{"formula": "tetragonal (P42/nmc) HfO2 with Ca on 3.12% of the cation sites and compensating vacancies on 1.56% of the O sites", "case": "clamped to the polar phase's (111) plane at +2% biaxial strain, in its own lowest orientation, one quasi-random Hf31CaO63 cell", "xc": "r2SCAN+rVV10", "remark": "the tetragonal cell is distorted, and is tetragonal only on average", "mean Z* of Ca [e]": 2.55, "mean Z* of Hf [e]": 5.17, "mean Z* of O [e]": -2.59}